First-principles data

mercury(II) iodide (HgI$_2$) (space group #64) by r2SCAN+D4 => enthalpy of formation -0.34 eV atom⁻¹; vs experiment: HgI2 (coccinite, P42/nmc): formation enthalpy = -25.2 kcal/mol (red form)
Ca-Hg-Tl compound Ca$_2$Hg$_3$Tl$_3$ (space group #229) by DFT-r2SCAN => mass per unit volume 10.21 g cm⁻³, E$_{hull}$ (compound itself excluded from the hull) 36 meV atom⁻¹, DOS at the Fermi level 0.53 per eV per atom
CsNaAg2F5 (space group P4/mmm) by DFT-r2SCAN => enthalpy of formation -2.03 eV atom⁻¹
Tl2Cu2HfSe4 (space group P42/mcm) by r2SCAN+rVV10 => atomic volume 24.8 A^3/atom